compound  symmetry  theory  density of states N(E) averaged over approximately EF ± 0.2 eV [states/eV per atom]  avg. Fermi velocity vF [10⁵ m/s]  DOS spin polarization near EF [%]  highest spin magnetic moment among all atomic sites [Bohr magnetons]
NiCu  R-3m, rhombohedral  AM05  1.111  2.678  -59.48  0.404